First-principles data

Compound	Symmetry	System	Method	Remark	Result	measured
WMo3Te8	Pmm2	-	DFT (LDA)	-	hole mass (harmonic mean over directions) 1.306 m_e; shear modulus (Hill average) 39.65 GPa; Young's modulus (Hill average) 95.29 GPa; Poisson's ratio (Hill average) 0.202	-
Hf3ZrO8	Pmm2	+3% biaxial strain in the (010) plane, other dimensions held	DFT-PBEsol	doubtful	hole mass (harmonic mean over directions) 1.299 m_e; energy relative to the unstrained cell 23.00 meV/atom	-
Ca5CdO6	Cm	+1.5% uniaxial strain along [100]	DFT-PBEsol	doubtful	hole mass (harmonic mean over directions) 2.106 m_e	-
MgCd₂S₃	P6₃mc, No. 186	+2% biaxial strain parallel to (101̄0), zero out-of-plane strain	DFT (LDA)	-	hole mass (harmonic mean over directions) 0.377 m_e; energy relative to the unstrained cell 7.777 meV/atom; mean in-plane stress, positive in tension 2.521 GPa	-
K2BaMgP2O8	P-3m1	-	DFT-PBEsol	-	hole mass (harmonic mean over directions) 2.412 m_e; shear modulus (Hill average) 49.22 GPa; Young's modulus (Hill average) 122.9 GPa; elastic constant C11 167.9 GPa; elastic constant C12 63.02 GPa	-
K₂TaNbO₆	P4mm, No. 99	biaxial ε_∥ = -1%, (001) plane	DFT-PBE	doubtful	hole mass (harmonic mean over directions) 1.570 m_e	-
AlInO₃	R3̄c, No. 167	lattice parameters set to ScInO₃ values	DFT-r2SCAN	-	hole mass (harmonic mean over directions) 0.652 m_e	-
GeSiS₂Se₂	C2, No. 5	+0.5% [001] uniaxial strain	DFT (LDA)	doubtful	hole mass (harmonic mean over directions) 0.991 m_e	-
BeZn₂S₂Se	P3m1, No. 156	-	DFT-r2SCAN	-	hole mass (harmonic mean over directions) 0.395 m_e	-
In₃GaP₄	Cm, No. 8	biaxial ε_∥ = +1.5%, (001) plane	DFT-r2SCAN	-	hole mass (harmonic mean over directions) 0.190 m_e	-
WSSe	-	2D sheet, +0.8% equibiaxial in-plane strain	DFT-PBE	doubtful	hole mass (harmonic mean over directions) 2.841 m_e	-
Cd₂TiSnO₆	R3, No. 146	-	DFT-r2SCAN	doubtful	hole mass (harmonic mean over directions) 1.352 m_e	-
SrMg₂SnH₈	P3̄m1, No. 164	-	DFT (LDA)	-	hole mass (harmonic mean over directions) 0.555 m_e	-
Li2GeS3	Cc	+3.38% shear strain between [001] and [010]	DFT-PBE	doubtful	hole mass (harmonic mean over directions) 0.823 m_e	-
SnCdS₂	-	2D sheet, lattice parameters set to SnCdSe₂ values	vdW-DF-cx	-	hole mass (harmonic mean over directions) 0.649 m_e	-
Zr₃Si₃N₈	C2, No. 5	-	DFT-r2SCAN	doubtful	hole mass (harmonic mean over directions) 1.548 m_e	-
Mg3ZnSi4As8	P1	-	DFT-PBEsol	-	hole mass (harmonic mean over directions) 0.239 m_e	-
ZnSn₃O₄	P4mm, No. 99	-	rVV10	-	hole mass (harmonic mean over directions) 0.909 m_e	-
CsKMnF₄	I4mm, No. 107	-	DFT-PBEsol	-	hole mass (harmonic mean over directions) 1.199 m_e; largest spin moment on one atom 4.443 μB	-
Y2ScInN4	R3m	at 4 GPa	DFT-PBEsol	-	hole mass (harmonic mean over directions) 0.419 m_e	-
PbGeSi₂O₈	Pm, No. 6	-	DFT-PBEsol	-	hole mass (harmonic mean over directions) 4.198 m_e	-
tetragonal zirconium oxysulfide	-	biaxial ε_∥ = -0.75%, (001) plane	DFT-PBEsol	-	hole mass (harmonic mean over directions) 0.474 m_e	-
YInAl₂N₄	Pmm2, No. 25	-	DFT-PBE	-	hole mass (harmonic mean over directions) 0.402 m_e	-
BiAlO3	R3m	+1.5% uniaxial strain along [11-20], other dimensions held	PW91	-	hole mass (harmonic mean over directions) 1.401 m_e; energy relative to the unstrained cell 1.963 meV/atom; uniaxial stress, positive in tension 3.969 GPa	-
3C-SiC	F-43m	+2.4% uniaxial strain along [001]	DFT-PBEsol	doubtful	hole mass (harmonic mean over directions) 0.496 m_e	unstrained SiC (3C, F-43m): hole mass = 0.45 m_e
SnCO₄	Cc, No. 9	-	RPBE	doubtful: it relaxed to a cell whose proportions differ from the given one's by over 8%	hole mass (harmonic mean over directions) 7.180 m_e	-
Mg2TiO4	P4122	-	AM05	doubtful	hole mass (harmonic mean over directions) 1.570 m_e	-
Ge₂SbScS₅	P3m1, No. 156	-	rev-vdW-DF2	-	hole mass (harmonic mean over directions) 1.295 m_e	-
SrSnSe₂	R3̄m, No. 166	-	DFT-PBE	-	hole mass (harmonic mean over directions) 0.332 m_e	-
cubic perovskite cesium germanium chloride	-	-	TASK	-	hole mass (harmonic mean over directions) 0.104 m_e	-
cubic perovskite PbSnO3	Pm-3m	-	DFT-PBE	doubtful	hole mass (harmonic mean over directions) 1.493 m_e	-
Ga₃Al₂Sb₂As₃	Imm2, No. 44	-	DFT-PBE	-	hole mass (harmonic mean over directions) 0.258 m_e	-